| Crystal | Space group | System | Method | Ionization potential (IP) [eV] | measured |
|---|---|---|---|---|---|
| KTlI2 | P4/mmm | (110) surface, 15.3 Å film | PBE | 5.25 | - |
| ordered Sn0.25Ge0.75(11-20) surface | R3m, #160 | H-terminated 6.3 Å slab | r2SCAN | 4.74 | - |
| ZnPS3 | C2/m, #12 | 2D form, 1 ML | PBE+D3(BJ) | 6.01 | - |
| ordered In0.5Ga0.5As(11-20) surface | P3m1, #156 | 4.1 Å slab | r2SCAN | 5.67 | - |
| alumina(11-20) surface | R-3, #148 | 4.8 Å slab | r2SCAN+D4 | 7.32 | - |
| CsCl-type CsI | Pm-3m | (110) surface, 16.5 Å film | rSCAN | 5.23 | CsI (Pm-3m): ionisation energy = 6.4 eV (photoemission threshold) |
| BeSiP2(11-20) surface | R3m, #160 | 10.8 Å slab | WC | 5.28 | - |
| Ba2CaMoO6(1 1 0) surface | Fm-3m, #225 | 11.8 Å slab | PBEsol | 4.96 | - |
| Y2ScInN4(0 1 0) surface | Cm, #8 | 6.8 Å slab | PBE | 3.77 | - |
| gallium tantalate(0 1 0) surface | Pmc2_1, #26 | 15.0 Å slab | PBE | 7.58 | - |
| indium monosulfide | - | 2D form | HSE06@PBE | 6.85 | - |
| Ba2SnPbO6(1 0 0) surface | I4/m, #87 | 8.9 Å slab | PBEsol | 5.93 | - |